First-principles data

SiH2OC(CH3)(CHC(CH3)(O)) adsorbed on Co/Si-terminated CoSi2(110) by optB88-vdW//rev-vdW-DF2 (remark: the same calculation in rev-vdW-DF2 missed its lab check) -> formation energy (against CH4(g), H2O(g), SiH4(g) and H2(g)) 2.57 eV
self-trapped-hole peroxide state (q = +2) in amorphous InGaZnO₄, on atoms within a few Å of an O site at the top of the valence band, originally bonded to Ga at 1.87 Å, Zn at 1.94 Å, Zn at 2.07 Å, Fermi level at the conduction band minimum, against the perfect film by DD-PBE0 (remark: a learned potential made the glass; not checked against measurements, and a related check on crystals missed; one site in one model) -> formation energy (charge +2) 3.86 eV
Ta(N(CH3)2)4(NH) adsorbed on N-terminated ε-TaN(10-11) by optB88-vdW//rev-vdW-DF2 (remark: the same calculation in rev-vdW-DF2 missed its lab check; some starts fell apart, so it may be short-lived) -> formation energy (against Ta(s), CH4(g), NH3(g) and H2(g)) 1.53 eV
N on O's site in amorphous In-Ga-Zn oxide (In:Ga:Zn = 10:1:1), at an O site originally bonded to In at 2.08 Å, Zn at 2.09 Å, In at 2.11 Å, In at 2.52 Å, Fermi level at the conduction band minimum, against ½N2 and ½O2 by DD-PBE0 (remark: a learned potential made the glass; not checked against measurements, and a related check on crystals missed; one site in one model; may include the glass's own relaxation) -> formation energy (charge +1) 5.37 eV, formation energy (charge -1) 3.97 eV
Mo(111) with adsorbed cyclo-C(CC)CHCHCHCHCH by r2SCAN+rVV10//rev-vdW-DF2 (remark: the same calculation in rev-vdW-DF2 missed its lab check) -> formation energy (against CH4(g) and H2(g)) 7.67 eV
V_Si near the HfO₂/Si(001) interface, 0.3 Å into the Si from interface 1, the upper (001) face of Si against HfO2, at a site bonded to 2 O + 2 Si, Fermi level at the VBM of Si, against Si by HISS (remark: one site in one model; includes a wider rearrangement of the stack; not checked against measurements) -> formation energy (charge 0) 3.04 eV
CH₃N(CH₂)CH₂CN(CH)CH₃ adsorbed on the Al/Co termination of CoAl(110) by optB88-vdW//rev-vdW-DF2 (remark: the same calculation in rev-vdW-DF2 missed its lab check) -> formation energy (against CH4(g), NH3(g) and H2(g)) 5.88 eV
Ti(CH3CH(CH3)O)3(CH3C(CH3)O) adsorbed on N/Ti-terminated TiN(100) by RPBE//rev-vdW-DF2 (remark: the same calculation in rev-vdW-DF2 missed its lab check) -> formation energy (against Ti(s), CH4(g), H2O(g) and H2(g)) 7.63 eV
fluorine interstitial (F_i) in a-In-Ga-Zn-O with In:Ga:Zn = 1:4:1, at a site where it rests at charge -1 as a fluoride ion, with F bonded to Ga at 1.96 Å, Zn at 2.11 Å, Fermi level at the conduction band minimum, against ½F2 by DD-PBE0 (remark: a learned potential made the glass; not checked against measurements; one site in one model) -> formation energy (charge -1) -3.59 eV
interstitial fluorine in amorphous indium zinc oxide (In:Zn = 1:5), at a site where it rests at charge -1 as a fluoride ion, with F bonded to Zn at 1.99 Å, Zn at 2.01 Å, Zn at 2.17 Å, Fermi level at the conduction band minimum, against ½F2 by HSE06 (relaxed in HSE06) (remark: a learned potential made the glass; not checked against measurements; one site in one model; includes a lasting rearrangement of the glass) -> formation energy (charge -1) -3.45 eV
Ti(CH2)(CH3)Cp2 adsorbed on Si/Ti-terminated C54-TiSi2(131) (axes a < b < c) by optB88-vdW//rev-vdW-DF2 (remark: the same calculation in rev-vdW-DF2 missed its lab check) -> formation energy (against Ti(s), CH4(g) and H2(g)) 9.77 eV
interstitial O in amorphous In-Ga-Zn oxide (In:Ga:Zn = 2:1:1), at a site where it rests at charge 0 as a peroxide ion, with O bonded to Ga at 2.01 Å, In at 2.18 Å, and O bonded to In at 2.20 Å, In at 2.21 Å, In at 2.60 Å, Fermi level at the conduction band minimum, against ½O2 by DFT-HSE06 (remark: a learned potential made the glass; not checked against measurements, and a related check on crystals missed; one site in one model) -> formation energy (charge 0) 0.96 eV, formation energy (charge -2) -0.27 eV
tmm adsorbed on Al-terminated RuAl(100), tmm: trimethylenemethane by RPBE//rev-vdW-DF2 (remark: the same calculation in rev-vdW-DF2 missed its lab check) -> formation energy (against CH4(g) and H2(g)) 3.70 eV
SiCl2N(C(CH3)(NCH3))(CH3) adsorbed on Ru/Si-terminated CsCl-type RuSi(110) by RPBE//rev-vdW-DF2 (remark: the same calculation in rev-vdW-DF2 missed its lab check) -> formation energy (against CH4(g), NH3(g), SiH4(g), HCl(g) and H2(g)) 3.24 eV
oxygen interstitial (O_i) in a-In-Ga-Zn-O with In:Ga:Zn = 5:1:3, mean over sites, Fermi level at the conduction band minimum, against ½O2 by HISS (remark: a learned potential made the glass; not checked against measurements, and a related check on crystals missed) -> formation energy (charge 0) 0.78 eV, formation energy (charge -2) -1.45 eV
molecular O₂ interstitial defect in amorphous GaZnO (Ga/Zn = 2/1), at a site beside a void where it rests at charge 0 as a triplet O2 molecule, with O bonded to no metal, and O bonded to Zn at 2.49 Å, Fermi level at the conduction band minimum, against O2 gas by DFT-r2SCAN (remark: a learned potential made the glass; not checked against measurements, and a related check on crystals missed; without dispersion; one site in one model) -> formation energy (charge 0) 0.40 eV, formation energy (charge -1) -0.94 eV, formation energy (charge -2) -2.10 eV
surface-bound CHCCH on IrSi (011) in the b < a < c axis setting, Si-terminated by RPBE//rev-vdW-DF2 (remark: the same calculation in rev-vdW-DF2 missed its lab check) -> formation energy (against CH4(g) and H2(g)) 5.11 eV
amorphous indium zinc oxide (1:3 In:Zn) with one O replaced by Cl, at an O site originally bonded to In at 2.08 Å, In at 2.11 Å, Zn at 2.15 Å, In at 2.35 Å, Fermi level at the conduction band minimum, against ½Cl2 and ½O2 by DFT-HSE06 (remark: a learned potential made the glass; not checked against measurements; one site in one model; in a larger cell the conduction band may take its electrons) -> formation energy (charge -1) 4.52 eV
Rh(CH2CHCH2) adsorbed on Al/Rh-terminated RhAl(110) by optB88-vdW//rev-vdW-DF2 (remark: the same calculation in rev-vdW-DF2 missed its lab check) -> formation energy (against Rh(s), CH4(g) and H2(g)) 2.84 eV
oxygen vacancy in amorphous indium–gallium–zinc oxide (In:Ga:Zn atomic ratio 3:1:2), mean over sites, Fermi level at the conduction band minimum, against ½O2 by HSE06 (relaxed in HSE06) (remark: a learned potential made the glass; not checked against measurements; some of its traps are shallow in r2SCAN, and may ionise in a larger cell) -> formation energy (charge 0) 3.27 eV
H adatom on Ir(111) by r2SCAN+rVV10//rev-vdW-DF2 (remark: the same calculation in rev-vdW-DF2 missed its lab check) -> formation energy (against H2(g)) -0.62 eV
interstitial hydrogen in amorphous indium zinc oxide (In:Zn = 2:1), mean over 8 sites with 1 In + 1 Zn around the site, Fermi level at the conduction band minimum, against ½H2 by DFT-HSE06 (remark: a learned potential made the glass; not checked against measurements; some of its traps are shallow in r2SCAN, and may ionise in a larger cell) -> formation energy (charge -1, counting only the hydride at -1) 1.45 eV
CH2CHCHC adsorbed on Si-terminated ZrSi2(021) (axes c < a < b) by r2SCAN+rVV10//rev-vdW-DF2 (remark: the same calculation in rev-vdW-DF2 missed its lab check) -> formation energy (against CH4(g) and H2(g)) 4.17 eV
CH2NCH adsorbed on Ni/Si-terminated NiSi(010) (axes b < a < c) by optB88-vdW//rev-vdW-DF2 (remark: the same calculation in rev-vdW-DF2 missed its lab check) -> formation energy (against CH4(g), NH3(g) and H2(g)) 1.84 eV